crystal; case; theory; remark; result
gas-phase dissociative ionization e⁻ + Ge(vinyl)3 → Ge(vinyl)2 + C2H3⁺ + 2 e⁻; -; B2GP-PLYP-D3(BJ)//ωB97X-D3(BJ); not checked against measurements; thermochemical threshold at 0 K 10.87 eV
amorphous Ta₂O₅ with 4.7 OH/nm²; pyridine adsorbed, 1.27 nm² supercell; transition-state theory on r²SCAN+rVV10; "not checked against measurements; one patch of a glass that a learned potential made; the slab has a lower form"; "activation energy of non-dissociative desorption at 250 °C (Arrhenius) 1.32 eV; lg(A/s⁻¹) for desorption of the undissociated molecule, T = 250 °C 17.0; log10 of the first-order rate constant for molecular desorption in s⁻¹ at 150 °C 1.3; log10 of the first-order rate constant for molecular desorption in s⁻¹ at 250 °C 4.4; log10 of the first-order rate constant for molecular desorption in s⁻¹ at 350 °C 6.4; log10 of the first-order rate constant for molecular desorption in s⁻¹ at 450 °C 7.8"
one Mn atom on free-standing monolayer 1H-MoSe2 with O in place of one Se of the upper face; where it lands from above, in a periodic sheet of 81 atoms; r²SCAN+rVV10; -; "HOMO energy relative to the vacuum level on the atom's side -4.23 eV; LUMO energy relative to the vacuum level on the atom's side -3.99 eV"
CO2 adsorbed on Si(111), with one H on each top Si atom; coverage 0.87 per nm², intact; r²SCAN+rVV10; -; "total Bader charge summed over the adsorbate atoms, net of nuclear charge -0.02 e; adsorbate-induced shift of the vacuum level 0.00 eV"
baddeleyite-type HfO₂; Pd_Hf, N↑ − N↓ equivalent to 1 μB at q = -1 and 0 μB at q = -2, higher-lying local minimum at q = -2; HSE06 hybrid DFT; "a lower electronic state was found; such values missed their lab check"; "Franck–Condon shift d_FC in charge state -1, from the geometry of charge state -2 1.07 eV; dimensionless Huang–Rhys coupling constant S for the defect relaxing in charge state -1 from its charge -2 geometry 26; effective phonon energy at charge -1, -1/-2 configuration coordinate 35 meV; Franck–Condon shift d_FC in charge state -2, from the geometry of charge state -1 1.09 eV; dimensionless Huang–Rhys coupling constant S for the defect relaxing in charge state -2 from its charge -1 geometry 28; effective phonon energy at charge -2, -1/-2 configuration coordinate 32 meV"
low-density a-InGaZnO₄ model with ρ = 5.53 g·cm⁻³; "O atom (neighbours Zn at 1.93 Å (which has 4 O), Zn at 1.97 Å (4 O), Zn at 2.00 Å (4 O), Zn at 2.01 Å (5 O); 3.9 Å from the defect) at an O vacancy holding one H (charge -1; as H on metal; the missing O was bonded to 1 In, 2 Ga and 1 Zn; nearest metals Ga at 1.8 Å, In at 2.5 Å, Ga at 2.5 Å, Zn at 2.7 Å and Zn at 2.9 Å)"; LAK ΔSCF on r²SCAN geometries; "not checked against measurements; a learned potential made the glass; it may ionize in a larger cell; metals trap two of the electrons, and in HSE06 such forms are almost never as stable as charge +1; includes a lasting rearrangement of the glass; without the cell's charged background, about 0.2 eV higher per unit of positive charge"; E_B(O 1s) − ⟨E_B(O 1s, defect-free film)⟩ -0.54 eV
the gas-phase insertion SiH4 + GeH2 → GeH3SiH3; -; ωB97X-D3(BJ); -; "activation entropy at 298 K and 1 bar relative to the separated reactants on the singlet surface -125.9 J/(mol K); ZPE contribution to ΔH‡ relative to the separated reactants on the singlet surface 9.4 kJ/mol"
Ag_5 cluster adsorbed on the α-cristobalite SiO₂(101) surface at a coverage of 4.9 single silanols/nm²; no reaction with the surface; rev-vdW-DF2; "the same calculation in r2SCAN+rVV10 missed its lab check; the flat form isn't level"; energy of the heaped or upright form less the flat-lying form -0.02 eV
gas-phase reaction HfCl4 + Si(NH2)(OSiH3)3 → Hf(NH2)Cl3 + SiCl(OSiH3)3; "second reactant: a molecular model of an amino group on oxide; surface modeled: silicon oxynitride"; ωB97M-V//ωB97X-D3(BJ); another of the model's groups binds in the highest saddle, which may lie too low; "Eckart-barrier tunneling enhancement factor at the highest saddle point at 100 °C 1; Eckart-barrier tunneling enhancement factor at the highest saddle point at 200 °C 1; Eckart-barrier tunneling enhancement factor at the highest saddle point at 300 °C 1; Eckart-barrier tunneling enhancement factor at the highest saddle point at 400 °C 1"
monoclinic P21/c ZrO₂ with 6.25% cation-site Sc doping and 1.56% of O sites vacant for charge compensation; coherent with the (111) plane of the polar phase at -1% biaxial strain, in its own most stable orientation, one SQS supercell (Zr₃₀Sc₂O₆₃); DFT (PBEsol); "not checked against measurements; the monoclinic phase is strongly distorted"; "shortest pseudocubic lattice parameter 5.068 Å; intermediate edge length of the pseudocubic cell 5.169 Å; largest of the three pseudocubic cell lengths 5.360 Å"
Si0.5Ge0.5(100)-(2×1), with one H on each dimer atom; "etch step (*Ge)Ge(OH)3 + H2O(g) → *GeH + Ge(OH)4(g) (H2O breaking the last Ge-Ge back bond; once the site has reacted with 2 H2O), 1.22 nm² cell"; transition-state theory on ωB97M-V//r²SCAN+rVV10 with a CCSD(T) cluster correction; "r2SCAN+rVV10 missed its lab check on barriers; one random arrangement of the alloy"; "log10 of the reaction rate per free site (s⁻¹) from the gas at 1 Torr and 25 °C -24.4; log10 of the reaction rate per free site (s⁻¹) from the gas at 1 Torr and 250 °C -13.3; log10 of the reaction rate per free site (s⁻¹) from the gas at 1 Torr and 600 °C -7.3; log10 of the rate constant (s⁻¹) from the adsorbed state at 25 °C -20.4; log10 of the rate constant (s⁻¹) from the adsorbed state at 250 °C -6.7; log10 of the rate constant (s⁻¹) from the adsorbed state at 600 °C 0.6"
SiH₄/Ru(101̄1) adsorption system; -; r²SCAN+rVV10//rev-vdW-DF2; "the same calculation in rev-vdW-DF2 missed its lab check on binding energies; some starts fell apart, so it may be short-lived"; "Gibbs adsorption energy within the harmonic approximation at 200 °C and 10 Pa -1.59 eV; Gibbs adsorption energy within the harmonic approximation at 300 °C and 10 Pa -1.39 eV; Gibbs adsorption energy within the harmonic approximation at 400 °C and 10 Pa -1.18 eV"